DFT results

Within MACE-MPA-0 (machine-learned potential), Ga4Al2N3P3 in Cm (-3% biaxial strain in the (100) plane) is found to have a strain energy Es of 11.96 meV/atom and an average in-plane stress (σxx + σyy)/2 (tensile > 0) of -4.121 GPa. Ag3Cu3Al2 in R-3m, no. 166 (-3.6% biaxial strain in the (0001) plane, other dimensions held) was studied in MACE-MPA-0 (machine-learned potential), where its strain energy Es equals 35.78 meV/atom and its average in-plane stress (σxx + σyy)/2 (tensile > 0) equals -11.95 GPa.